We ran r²SCAN+D3(BJ)-ATM on hafnium zirconium vanadium germanide (HfZr3V4Ge4) (space group #107) and found that its density of states within about 0.4 eV of the Fermi level is 0.447 states/eV per atom.
When strontium calcium magnesium arsenide (SrCaMgAs2) (space group #36) is calculated with r2SCAN, the density is 3.761 g/cm³, the mean distance to the nearest neighbour is 2.811 Å, the lattice constant a is 4.385 Å, the lattice constant b is 17.03 Å, the lattice constant c is 7.140 Å and the mean distance from As to its 6 nearest neighbours is 2.950 Å.
When Sr4ZrPb3O12 (space group P-1) is calculated with HISS, the calculated smallest direct gap is 2.765 eV.
When As2 S1 Sc3 (space group #164) is calculated with PBEsol, the resistivity at 300 K is 19.9 μΩ cm.
We ran MACE-MPA-0 (machine-learned potential) on Al2 B1 In2 N5 (space group #160) and found that its formation energy is -0.45 eV per atom.
We ran TM on Cd7HgSe8 (space group P3m1) (remark: doubtful: it includes the strain energy of another functional's geometry) and found that its formation energy is -0.47 eV per atom.
When Mo3WIr2Cu2 intermetallic (space group #21) is calculated with vdW-DF-C09 (remark: doubtful: it includes the strain energy of another functional's geometry), the energy of mixing from W2IrCu and Mo2IrCu in the I4/mmm structure is -3.675 meV/atom.
We ran optB86b-vdW+U on Y3Ag2Al intermetallic (space group #123) and found that its calculated band gap is 0.00 eV.
We ran LDA on Mg4AgAl intermetallic (space group #97) and found that its volume is 19.8 Å³ per atom.
We ran r2SCAN on V5Ga intermetallic (space group #65) (in the unit cell of V5Si) and found that its mean distance to the nearest neighbour is 2.539 Å and its mean distance from the Ga site to its 14 nearest neighbours is 2.746 Å.
We ran PBEsol on Al1 B2 Ga1 P4 (space group #6) (under biaxial strain of -2.4% in the (100) plane, other dimensions fixed) (remark: without LO-TO splitting) and found that its highest zone-center phonon frequency is 752 cm⁻¹.
We ran r²SCAN-L on francium rhodium fluoride (Fr2RhF5) (space group #123) and found that its calculated band gap is 0.40 eV.